Compound; Symmetry; Case; Theory; Surface energy per unit area [J m-2]
B2 RuV (110) surface; -; slab thickness = 8.4 Å; r2SCAN+SOC; 2.45
ordered In0.5Al0.5P0.5Sb0.5 (11-20) surface; P3m1, no. 156; slab thickness = 4.2 Å; PBEsol; 0.43